{"compound": "ZrPd2Ag", "space_group": "P4/mmm", "system": "(110) surface, 9.7 Å film", "method": "HSE", "N(E) within ~0.2 eV of EF [states/eV per atom]": 0.318}
{"compound": "Cu3Au-type Pt₃Ti", "system": "(311) face, t_film = 7.1 Å", "method": "r²SCAN", "N(E) within ~0.2 eV of EF [states/eV per atom]": 0.642}
{"compound": "Ag₃Au₂", "space_group": "R3̄m, #166", "system": "(101̄1) face, t_film = 9.9 Å", "method": "HSE", "N(E) within ~0.2 eV of EF [states/eV per atom]": 0.258}
{"compound": "GaAg₂Ca₄", "space_group": "R3̄m, #166", "method": "GGA-PBEsol", "N(E) within ~0.2 eV of EF [states/eV per atom]": 0.570}
{"compound": "TaSi₂C₃", "space_group": "Cmc2₁, #36", "system": "(110) face, t_film = 9.8 Å", "method": "r²SCAN", "N(E) within ~0.2 eV of EF [states/eV per atom]": 0.347}
{"compound": "IrRuZrSc", "space_group": "F4̄3m, #216", "system": "(110) face, t_film = 9.1 Å", "method": "HSE", "remark": "doubtful", "N(E) within ~0.2 eV of EF [states/eV per atom]": 0.485}
{"compound": "GaZn₄Ca₅", "space_group": "P4/mmm, #123", "system": "(101) face, t_film = 3.5 Å", "method": "r²SCAN", "remark": "doubtful", "N(E) within ~0.2 eV of EF [states/eV per atom]": 0.918}
{"compound": "GaZn₂Ca₃", "space_group": "P4/mmm, #123", "system": "(110) face, t_film = 10.2 Å", "method": "DFT-LDA", "remark": "doubtful", "N(E) within ~0.2 eV of EF [states/eV per atom]": 0.576}
{"compound": "Rh₃IrMg₄", "space_group": "R3̄m, #166", "system": "(101̄0) face, t_film = 6.3 Å", "method": "HSE", "N(E) within ~0.2 eV of EF [states/eV per atom]": 0.482}
{"compound": "Cu₃Pd₈", "space_group": "C2/m, #12", "system": "(100) face, t_film = 8.3 Å", "method": "r²SCAN", "N(E) within ~0.2 eV of EF [states/eV per atom]": 1.242}
{"compound": "Ni₄TiMg₃", "space_group": "P4/mmm, #123", "system": "(110) face, t_film = 8.4 Å", "method": "r²SCAN", "N(E) within ~0.2 eV of EF [states/eV per atom]": 0.628}
{"compound": "NbNi2", "space_group": "I4/mmm", "system": "(001) surface, 3.9 Å film", "method": "WC", "N(E) within ~0.2 eV of EF [states/eV per atom]": 1.518}
{"compound": "Zn₂NiSc₃", "space_group": "Cmmm, #65", "method": "optB88-vdW", "N(E) within ~0.2 eV of EF [states/eV per atom]": 0.723}
{"compound": "V₂CSn MAX phase", "space_group": "P6₃/mmc, #194", "system": "(112̄0) face, t_film = 7.7 Å", "method": "HSE", "N(E) within ~0.2 eV of EF [states/eV per atom]": 0.416}
{"compound": "NiRhMg₂Sb₂", "space_group": "Ibam, #72", "system": "(010) face, t_film = 18.6 Å", "method": "r²SCAN", "N(E) within ~0.2 eV of EF [states/eV per atom]": 0.597}
{"compound": "RhIr₂Mg₆", "space_group": "P3̄m1, #164", "method": "r²SCAN", "N(E) within ~0.2 eV of EF [states/eV per atom]": 0.307}